DFT results

- P at the Ir(111)/TaN(0001) coincidence interface with N-terminated WC-type TaN, Γ = 1/1.02 atoms/nm², 16:13 interface supercell, twisted by 13.9°, TaN lattice strained 2.7% and 2.7%: DFT (r2SCAN) (remark: not checked against measurements; an idealized interface, with no sites tried inside the TaN; the fracture surfaces are metastable) free-surface segregation energy from a substitutional site in bulk Ir (negative if bound) (solute on the Ir fracture surface) -3.56 eV
- cobalt metal (space group P6$_{3}$/mmc, No. 194), free-standing (0001) slab, 1.19 nm thick,, 6 atomic planes, ordered array of 9.6 F adatoms per nm² on the upper surface: DFT (PBEsol) height of F above the film's highest atom 1.36 Å, shortest distance from adsorbed F to Co 1.97 Å
- hydroxylated monoclinic HfO$_{2}$ (001) with a bridging OH density of 7.6 nm⁻², reaction O-Zr(C5H5)(NMe2)2* + H2O → O-Zr(C5H5)(NMe2)(OH)* + HNMe2 (co-reactant's ligand exchange; following O-H* + ZrCp(NMe2)3 → O-Zr(C5H5)(NMe2)2* + HNMe2; the grafted Zr is bonded to two O and one OH of the surface), 1.06 nm² supercell: r2SCAN+rVV10 length of the new Zr-O bond in the product 2.00 Å
- carbon-depositing step CCHCHCHC* → CHCHCHC* + C* on the (100) face of rhodium: rev-vdW-DF2 (remark: this method missed its lab check) activation barrier from the adsorbed reactant 1.26 eV
- bixbyite diindium trioxide (space group Ia-3, No. 206), complex of a Sn dopant on an In site and an O vacancy defect, 6-coordinate In site, mean In–O bond length 2.19 Å, spin-only moments 0 μB (charge +3) and 1 μB (charge +2): hybrid DFT (HSE06) (remark: one charge is never the lowest (negative U); the pair isn't bound at some charges) transition level above valence band (+3/+2) 2.20 eV, transition level below conduction band (+3/+2) 0.41 eV
- amorphous gallium-zinc oxide (2:1 Ga:Zn), O atom (bonded to 2 Ga and 1 Zn; 2.37 Å from the defect) at interstitial H (charge -1; as a hydroxyl; nearest metals Ga at 2.4 Å, Ga at 2.5 Å, Ga at 2.6 Å, Ga at 2.8 Å and Zn at 3.0 Å): DFT (r2SCAN) (remark: not checked against measurements; a learned potential made the glass; metals trap two of the electrons; includes a lasting rearrangement of the glass; without the cell's charged background, about 0.2 eV higher per unit of positive charge; with the core hole its sign may differ) initial-state O 1s binding-energy shift (relative to its element's mean in the defect-free film) -0.51 eV, initial-state O 1s binding-energy shift (relative to the same atom without the defect) -0.21 eV
- a-SiO$_{2}$ surface at a coverage of 4.1 OH/nm², band of the symmetric Hf-O stretch of OH bonded to Hf (mixed with the motion of the slab's own bonds; one mode per cell) at the reacting site before the step O-H* + O-Hf(OH)3* → (O)2Hf(OH)2* + H2O (earlier: HfCl4 binds at O-H and loses Cl as HCl, then H2O replaces the grafted group's Cl with OH, releasing HCl (three times)), cell area 1.5 nm²: rev-vdW-DF2 (remark: such values missed their lab check in r2SCAN+rVV10; one small patch, and a learned potential made the glass; less sure, as it couples to atoms that were held) harmonic wavenumber 694 cm-1
- hafnium(III) nitride (space group Fm-3m, No. 225), Cu dopant at an Hf lattice site, cation-plane coherent TB on (111),: DFT (r2SCAN) Bader charge of Cu (on the site nearest the fault plane) 0.48 e, distance from Cu to its nearest atom (on the site nearest the fault plane) 2.242 Å, Bader charge of Cu (far from the fault) 0.63 e, distance from Cu to its nearest atom (far from the fault) 2.111 Å, relaxation volume (far from the fault) -0.7 Å³
- (2×2) reconstruction of clean GaAs(111)A, reaction Zn(C2H5)2(g) → ZnC2H5* + C2H5* (dissociative adsorption; ZnC2H5 goes to the As atom and C2H5 to the Ga atom) at two bonded surface atoms (bare Ga and bare As), 1.66 nm² surface cell: rev-vdW-DF2//r2SCAN+rVV10 (remark: not checked against measurements) adsorption energy before reaction (negative if bound) -0.49 eV, reaction energy (from the separated reactants to the product) -1.46 eV
- bare tetragonal SrTiO3(001), SrO-ended, ordered monolayer of the sulfonic acid C4H10O3S (R-SO3H → RSO3* + H*, R = butyl, H* on a surface anion), 2.2 × 10¹⁴ molecules/cm², 2 per cell: rev-vdW-DF2 number of gauche bonds in the tails 0 per cell, mean number of bonds to the surface 3.5 per molecule, mean bond length from the molecule's O to the surface's Sr 2.74 Å
- P-4m2 phase of Si$_{3}$Ge with thallium substituted for 1.04% of its silicon atoms (3.8×10²⁰ dopants per cm³), chemically ordered alloy, neutral supercell dopants, site coordinated by 2 Si + 2 Ge, host r2SCAN lattice constants, mm2 site symmetry, SOC neglected: TASK on r2SCAN geometries (remark: not checked against measurements; another form is close in energy, and other methods may prefer it) Fermi level below the valence band edge (undoped host with as many holes in rigid bands) 0.209 eV, density of states at the Fermi level (undoped host with as many holes in rigid bands) 3e+21 per eV per cm³
- rhombohedral lanthanum aluminium oxide (space group R-3c, No. 167), complex of a Hf dopant on an Al site and interstitial H, charge 0, C1 symmetry, local vibrational mode: the 3rd highest of 3 found about its light atoms: RPBE at r2SCAN's lattice harmonic wavenumber 1163 cm-1
- amorphous indium-zinc oxide (5:1 In:Zn), O atom (of a hydroxyl; neighbours In at 2.26 Å (which has 6 O), In at 2.30 Å (5 O), In at 2.33 Å (6 O); H at 1.007 Å; 1.01 Å from the defect) at interstitial H (charge +1; as a hydroxyl; nearest metals In at 2.6 Å, In at 2.7 Å, In at 2.8 Å, In at 2.9 Å and In at 3.0 Å), broadened by 1 eV, energy scale aligned to the experimental peak of ZnO: LAK with a full core hole on r2SCAN geometries (remark: such values missed their lab check; a learned potential made the glass) onset of the O K-edge absorption (where the cross-section reaches 0.25 Mb) 532.78 eV, centroid of the O K-edge absorption (over 528 to 548 eV) 539.25 eV, peak energy of the O K-edge absorption (1st of 3 peaks) 534.4 eV, peak energy of the O K-edge absorption (2nd of 3 peaks) 539.0 eV, peak energy of the O K-edge absorption (3rd of 3 peaks) 545.2 eV
- platinum dialuminide (space group Fm-3m, No. 225), CaF2-type, uniaxial tensile stress along [111] superimposed on a fixed hydrostatic pressure of 4 GPa, other stresses relaxed, stress and strain measured from the pressurized state: DFT (r2SCAN) (remark: past the first instability in r2SCAN) lowest phonon frequency (over a small supercell's wavevectors without the translations, negative if imaginary, at 15% tensile strain) -0.83 THz, lowest phonon frequency (over a small supercell's wavevectors without the translations, negative if imaginary, at 17.5% tensile strain) -1.17 THz, lowest phonon frequency (over a small supercell's wavevectors without the translations, negative if imaginary, at 20% tensile strain) -2.08 THz, lowest phonon frequency (over a small supercell's wavevectors without the translations, negative if imaginary, at 30% tensile strain) -3.65 THz
- amorphous In-Ga-Zn oxide (In:Ga:Zn = 1:3:6), O atom (bonded to 1 Ga and 3 Zn; 3.57 Å from the defect) at an O vacancy with one H 3.6 Å away (charge -1; as H on metal; the missing O was bonded to 4 Zn; the metals nearest to the vacant site are Zn at 1.6 Å, In at 1.6 Å, Zn at 1.9 Å, Zn at 3.3 Å and Zn at 3.5 Å): HSE06 on r2SCAN geometries (remark: such values missed their lab check; a learned potential made the glass; metals trap two of the electrons, and in HSE06 such forms are almost never as stable as charge +1) quadrupole coupling C_Q of ¹⁷O 1.91 MHz
- vapor-phase ligand metathesis of WOCl$_{4}$ with Ga(CH$_{3}$)$_{3}$ giving WO(CH$_{3}$)Cl$_{3}$ and Ga(CH$_{3}$)$_{2}$Cl: ωB97M-V//ωB97X-D3(BJ) Eckart tunneling factor at the highest transition state (100 °C) 1, Eckart tunneling factor at the highest transition state (200 °C) 1, Eckart tunneling factor at the highest transition state (300 °C) 1, Eckart tunneling factor at the highest transition state (400 °C) 1